| formula | system | functional | remark | monolayer thickness (top atom of the uncoated surface to top atom of the molecules, excluding H) [Å] |
|---|---|---|---|---|
| (110) face of bare tungsten | ordered monolayer of the sulfonic acid C10H5F17O3S (R-SO3H → RSO3* + ½ H2, R = 1H,1H,2H,2H-perfluorodecyl), 2.83 molecules/nm², 1 per cell | rev-vdW-DF2 | this kind of calculation missed its lab check | 13.0 |
| pristine α-Al2O3(0001) | ordered monolayer of the carboxylic acid C9H18O2 (R-COOH → RCOO* + H*, R = octyl, H* on a surface anion), 2.56 molecules/nm², 1 per cell | rev-vdW-DF2 | this kind of calculation missed its lab check | 7.4 |
| (100) face of bare copper | ordered monolayer of the phosphonic acid C2H7O3P (R-PO(OH)2 → RPO3H* + ½ H2, R = ethyl), 5.26 molecules/nm², 2 per cell | rev-vdW-DF2 | this kind of calculation missed its lab check; a proton has passed between the heads, so the equation gives their average form | 5.6 |
| (111) face of bare gold | ordered monolayer of the phosphonic acid C6H7O3P (R-PO(OH)2 → RPO3H* + ½ H2, R = phenyl), 3.43 molecules/nm², 1 per cell | rev-vdW-DF2 | this kind of calculation missed its lab check; without the herringbone reconstruction | 6.8 |
| bare Ru(0001) | ordered monolayer of the carboxylic acid C3H6O2 (R-COOH → RCOO* + ½ H2, R = ethyl), 4.54 molecules per nm², 2 per cell | rev-vdW-DF2 | this kind of calculation missed its lab check | 4.5 |
| clean monoclinic HfO2(001) | ordered monolayer of the amine C8H19N (R-NH2 → RNH2*, R = octyl), 3.79 molecules/nm², 1 per cell | rev-vdW-DF2 | this kind of calculation missed its lab check | 7.7 |
| clean TiN(100) surface | ordered monolayer of the phosphonic acid C10H6F17O3P (R-PO(OH)2 → RPO3* + H2, R = 1H,1H,2H,2H-perfluorodecyl), 3.2 molecules/nm², 2 per cell | rev-vdW-DF2 | this kind of calculation missed its lab check | 14.9 |
| clean monoclinic WO3(001) | ordered monolayer of the sulfonic acid C18H38O3S (R-SO3H → RSO3* + H*, R = octadecyl, H* on a surface anion), 1.84 molecules/nm², 1 per cell | rev-vdW-DF2 | this kind of calculation missed its lab check; protons moved, so the layer isn't quite the equation's product | 9.0 |
| clean anatase TiO2(101) surface | ordered monolayer of the thiol C6H6S (R-SH → RS* + H*, R = phenyl, H* on a surface anion), 2.58 molecules/nm², 1 per cell | rev-vdW-DF2 | this kind of calculation missed its lab check; protons moved, so the layer isn't quite the equation's product | 3.5 |
| (110) face of bare molybdenum | ordered monolayer of the phosphonic acid C6H7O3P (R-PO(OH)2 → RPO3H* + ½ H2, R = phenyl), 3.58 molecules/nm², 1 per cell | rev-vdW-DF2 | this kind of calculation missed its lab check | 6.6 |
| α-quartz SiO2(0001) with 9.7 geminal silanols per nm² | ordered monolayer of the silanetriol C4H12O3Si (O-H* + R-Si(OH)3 → O-Si(OH)2R* + H2O, R = butyl), 4.87 molecules per nm², 1 per cell | rev-vdW-DF2 | this kind of calculation missed its lab check; the silanes aren't cross-linked; includes a rearrangement of the surface | 7.0 |
| clean Cu2O(111) surface | ordered monolayer of the phosphonic acid C11H25O3P (R-PO(OH)2 → RPO3H* + H*, R = undecyl, H* on a surface anion), 4.84 molecules/nm², 3 per cell | rev-vdW-DF2 | this kind of calculation missed its lab check; a non-stoichiometric surface may be more stable; not every molecule is bonded to the surface; protons moved, so the layer isn't quite the equation's product; includes a rearrangement of the surface | 15.2 |
| (111) face of bare silver | ordered monolayer of the carboxylic acid C19H38O2 (R-COOH → RCOO* + ½ H2, R = octadecyl), 4.63 molecules/nm², 1 per cell | rev-vdW-DF2 | this kind of calculation missed its lab check | 21.1 |
| (110) face of bare tantalum | ordered monolayer of the carboxylic acid C19H38O2 (R-COOH → RCOO* + ½ H2, R = octadecyl), 4.35 molecules/nm², 1 per cell | rev-vdW-DF2 | this kind of calculation missed its lab check; a carboxylate has bent over, and binds through its carbon too | 20.3 |